DFT results

Si$_3$N$_4$/GaN system (polar GaN orientations), N dangling bond (backed by two Si and one Ga) (charge 0; spin moment 1 μB; 1.2 Å into the amorphous Si3N4 from the interface at the Ga face (0001) of GaN; nearest its centre are N at 0.0 Å, Si at 1.7 Å and Si at 1.8 Å) in a stack / PBEsol on HSE06 geometries (remark: atoms' shifts narrowly missed their lab check; one small model of the interface; the carrier is trapped on other atoms nearby) / initial-state N 1s XPS shift produced by the defect at a single atomic site 0.0 Å from its center -1.14 eV / initial-state Si 2p XPS shift produced by the defect at a single atomic site 1.7 Å from its center -0.23 eV / initial-state Si 2p XPS shift produced by the defect at a single atomic site 1.8 Å from its center -0.40 eV / initial-state Ga 2p XPS shift produced by the defect at a single atomic site 2.0 Å from its center -0.28 eV / initial-state N 1s XPS shift produced by the defect at a single atomic site 2.6 Å from its center 0.78 eV / defect-induced N 1s core-level binding energy shift (initial-state approximation, single atom at 2.8 Å from the defect centre, lower-valued of 2 groups there) -0.12 eV
SiO$_2$ layer on the (1-100) surface of GaN, N vacancy (charge +1; 3.4 Å into the GaN from the interface; nearest its centre are Ga at 1.9 Å, Ga at 1.9 Å and Ga at 2.0 Å) in a stack / PBEsol on HSE06 geometries (remark: atoms' shifts narrowly missed their lab check; one small model of the interface) / defect-induced initial-state N 1s binding-energy shift averaged over 2 atoms 3.2 Å from the defect center (higher-valued of 2 site types at that distance) 0.72 eV / initial-state Ga 2p XPS shift produced by the defect at a single atomic site 3.2 Å from its center 0.45 eV / defect-induced N 1s core-level binding energy shift (initial-state approximation, mean of 2 atoms at 3.3 Å from the defect centre, lower-valued of 2 groups there) 0.40 eV / initial-state N 1s core-electron binding energy shift (ΔCEBE) induced by the defect on one atom lying 3.3 Å from its centre, the higher in value of 2 classes at that radius 0.72 eV